ferroelectric lithium tantalate (space group R3c, No. 161), Pd at the Li position; r²SCAN (remark: the spin is unsure); m$_{loc}$(Pd), q = +1, PAW-sphere projection: 1.33 Bohr magnetons; m$_{loc}$(Pd), q = 0, PAW-sphere projection: 0.78 Bohr magnetons
silicon carbodiimide nitride (space group Aea2, No. 41), Pd at the Si position; r²SCAN (remark: the spin is unsure); m$_{loc}$(Pd), q = +1, PAW-sphere projection: 0.18 Bohr magnetons; m$_{loc}$(Pd), q = -1, PAW-sphere projection: 0.51 Bohr magnetons; m$_{loc}$(Pd), q = -2, PAW-sphere projection: 1.17 Bohr magnetons; m$_{loc}$(Pd), q = -3, PAW-sphere projection: 0.67 Bohr magnetons